Simulation summary

Q: What does r²SCAN-D4//PBE0-D3(BJ) give for the gas-phase reaction CFCOH → CFCO + H?
A: The reaction enthalpy at 298 K is 229.5 kJ/mol.

Q: What does HSE06 + transition-state theory with a kT/h prefactor give for a regular Zn-O bond near the interface of amorphous SiO2 on amorphous InGaZnO4 (0.6 Å into the amorphous SiO2 from interface 1, total charge 0, reaction: Zn-O + H2O → Zn-OH + H-O) (remark: one path at one site in one model; the bonds that change differ from those named; not checked against measurements)?
A: The log10 of the zero-point-corrected forward rate per second (at 125 °C) is -13.1, the log10 of the zero-point-corrected forward rate per second (at 400 °C) is -2.2, the log10 of the zero-point-corrected reverse rate per second (at 125 °C) is 10.1 and the log10 of the zero-point-corrected reverse rate per second (at 400 °C) is 11.5.

Q: What does rev-vdW-DF2//r²SCAN+rVV10 give for the reaction Si(nPr)(OMe)3 → Si(nPr)(OMe)2* + OMe* (Si(nPr)(OMe)3 = trimethoxy(propyl)silane) on bare Mo(110) (1.12 nm² cell) (remark: not checked against measurements)?
A: The reaction energy (from the separated reactants to the adsorbed products, with the surface annealed) is -2.73 eV.

Q: What does LAK + Landauer transport give for the W-terminated WC-type WC(0001) / fcc Cu(111) junction (bottom layer named first, 3:4 surface-cell coincidence, residual strain ≤ 0.1%, close-packed rows at 30° to those of the preceding crystal) (remark: the same calculation in r2SCAN missed its lab check on sharp joins of pure metals; an idealized interface; sensitive to the cell, as the crystal has few channels)?
A: The specific resistance is 30.0 fΩ m², the mean electron reflection probability (incident from the lower WC) is 83.8 %, the mean electron reflection probability (incident from the upper Cu) is 97.3 % and the Landauer conductance per area is 0.03014 ×10¹⁵ S/m².